DFT results

When BaMgBiH (P4/nmm) is calculated with vdW-DF3-opt1, the formation energy from the elements is -0.72 eV/atom.
We ran evGW@r2SCAN on LaBiO4 (C2/c, no. 15) and found that its calculated min. direct gap is 3.316 eV.
We ran DFT-PBEsol on La2NbAsO8 (I-4m2, no. 119) ((100) biaxial strain, ε = +1%) and found that its volume is 15.7 Å3/atom.
We ran PET-OMAD-S (machine-learned potential) on CsGaTe2 (C2, no. 5) (remark: without LO-TO splitting) and found that its highest Γ-point phonon frequency is 231 cm^-1.
We ran DFT-PBEsol on Zr2Se (P-3m1, no. 164) and found that its formation energy from the elements is -0.88 eV/atom.
When alpha-TiAu is calculated with HSE03, the calculated band gap is 0.00 eV.
In the lab, Ge (diamond, Fd-3m) at ambient pressure shows a highest zone-centre phonon of 300.7 cm⁻¹ (single crystal, 298 K, Raman scattering). We ran DFT (r2SCAN) on diamond-cubic Ge (Fd-3m) (at 3 GPa) (remark: without LO-TO splitting) and found that its highest Γ-point phonon frequency is 308 cm^-1.
We ran hybrid DFT (HSE06) on Ba2Cu2STeSe (Cm, no. 8) ((001) biaxial strain, ε = +1%) and found that its wavenumber of the lowest-lying optical phonon at the Brillouin zone centre (negative if imaginary) is 49.59 cm^-1.
When Li2HfI6 (P-31m) is calculated with DFT (LDA), the harmonic mean of the directional hole effective masses is 0.492 m_0, the arithmetic mean of the Voigt and Reuss shear moduli is 12.17 GPa, the Hill-averaged Young's modulus is 30.29 GPa, the elastic stiffness constant C11 is 45.08 GPa and the elastic stiffness constant C12 is 12.64 GPa.
When TiSiC2 (P3m1, no. 156) (uniaxial strain ∥ [0001]: -1%) is calculated with DFT (r2SCAN), the strain-induced change in total energy is 0.603 meV per atom and the uniaxial stress (+ tensile, − compressive) is -1.638 GPa.
We ran DFT-PBEsol on Y2RhSi (Amm2, no. 38) and found that its wavenumber of the lowest-lying optical phonon at the Brillouin zone centre (negative if imaginary) is 100.8 cm^-1.
We ran PET-MAD-S 1.6 (machine-learned potential) on ordered Cd0.75Zn0.25Se0.75Te0.25 (Pm, no. 6) (-2.4% equibiaxial strain in (010), other strain components zero) and found that its wavenumber of the lowest-lying optical phonon at the Brillouin zone centre (negative if imaginary) is 28.98 cm^-1.
We ran SevenNet-l3i5 (machine-learned potential) on HfNbSnC (P-3m1, no. 164) (remark: without LO-TO splitting) and found that its highest Γ-point phonon frequency is 512 cm^-1.
When Ag5Zn (Pmmm, no. 47) is calculated with hybrid DFT (HSE06) (remark: without LO-TO splitting), the highest Γ-point phonon frequency is 158 cm^-1.
When LaCuAgGe2 (I-4m2, no. 119) is calculated with r2SCAN+rVV10, the formation energy from the elements is -0.54 eV/atom.
When ScWN3 (P21/m) is calculated with DFT (r2SCAN), the mass per unit volume is 6.606 g/cm^3, the average nearest-neighbor distance is 1.935 Å, the lattice parameter a is 5.471 Å, the lattice constant b is 3.329 Å, the unit-cell parameter c is 7.572 Å and the interaxial angle β in the conventional cell is 99.20 degrees.